1. HfS2 (P-3m1) with As on 2.08% of the S sites (6.2×10²⁰ cm⁻³), bulk layered crystal, periodic array of neutral dopants, at the undoped r2SCAN+rVV10 lattice, no spin-orbit coupling: r2SCAN on r2SCAN+rVV10 geometries (remark: not checked against measurements; the valence band edge is ill-defined) calculated mean energy of the lowest minority-spin As p level in the gap (above the valence band edge) 0.050 eV, calculated bottom of the lowest minority-spin As p level in the gap (above the valence band edge) -0.03 eV, calculated top of the lowest minority-spin As p level in the gap (above the valence band edge) 0.14 eV, filling of the lowest minority-spin As p level in the gap 100 %, share on As of the lowest minority-spin As p level in the gap 28 %